crystal  symmetry  measured  functional  remark  net magnetic moment [μB/atom]
Ba<sub>7</sub>NiTa<sub>16</sub>O<sub>48</sub>  #8  -  PBEsol  the magnetic order is undecided  0.03
WCr11Si24  F222  -  r2SCAN  -  0.00
CrB-type HfAl  -  -  r2SCAN  -  0.00
TiW<sub>15</sub>Rh<sub>48</sub>  #42  -  r2SCAN  -  0.00
CaCu6Ge2  I4/mmm  -  r2SCAN+rVV10  -  0.00
TlCuPS<sub>3</sub>  #14  -  r2SCAN  -  0.00
PrPdIn  P-62m  -  r2SCAN  4f moments left out  0.00
Be2GeSiAs4  I-4  -  r2SCAN  -  0.00
Cu<sub>2</sub>Ga<sub>2</sub>Se<sub>3</sub>S  #5  -  HSEsol  -  0.00
rhombohedral BiFeO<sub>3</sub>  -  BiFeO3 (perovskite): saturation moment per atom = 0.01 μB (in a saturating field, 5 K, weak ferromagnetism of canted antiferromagnet, epitaxial film, SQUID magnetometry)  r2SCANh  -  0.00
Cu<sub>2</sub>HgSiTeS<sub>3</sub>  #8  -  r2SCAN+rVV10  -  0.00
ScRhZn  #62  -  r2SCAN  -  0.00
Li<sub>8</sub>SnO<sub>6</sub>  #148  -  HSE06  -  0.00
Ti<sub>5</sub>Mn<sub>4</sub>Cu  #123  -  r2SCAN  the magnetic order is undecided  0.00
Li<sub>2</sub>Ag<sub>4</sub>In<sub>3</sub>  #12  -  r2SCAN  -  0.00
Be<sub>2</sub>GeSiP<sub>4</sub>  #82  -  HSE06  -  0.00
SmGeO  #166  -  vdW-DF3-opt2  4f moments left out  0.00
Cu<sub>2</sub>HgO<sub>4</sub>  #2  -  r2SCAN+rVV10  -  0.00
Zr<sub>2</sub>TaTe<sub>6</sub>  #12  -  optB86b-vdW  -  0.00
CdAlSbTe  R3m  -  HSE06+D3  -  0.00
Tb<sub>3</sub>Si<sub>2</sub>S<sub>8</sub>I  #15  -  r2SCAN  4f moments left out  0.00
stannite Cu2CdSnS4  I-42m  -  r2SCANh  -  0.00
VMo  #65  -  r2SCAN  -  0.00
SrTh31  Pm-3m  -  r2SCAN  -  0.00